Calculated properties

## RbAg3Nb4O12 (Cm)
DFT-r2SCAN results
ΔE_f: -2.2 eV per atom

## V₂CP MAX phase
DFT-r2SCAN results
ΔE_f: -0.8 eV per atom

## MgAg₇ (P4/mmm, No. 123)
DFT-r2SCAN results
ΔE_f: 0.0 eV per atom

## rhombohedral SbI₃ (R3̄, No. 148)
r2SCAN+rVV10 results
ΔE_f: -0.4 eV per atom
experiment: formation enthalpy -24 kcal/mol (298 K)

## perovskite SrOsO₃ (Pnma, No. 62)
DFT-r2SCAN results
ΔE_f: -1.9 eV per atom

## NaLi2PdAu2 (P4/mmm)
DFT-r2SCAN results
ΔE_f: -0.4 eV per atom

## NaCaVO4 (Cmcm)
DFT-r2SCAN results
ΔE_f: -2.8 eV per atom

## RbIO4 (I41/a)
DFT-r2SCAN results
ΔE_f: -0.8 eV per atom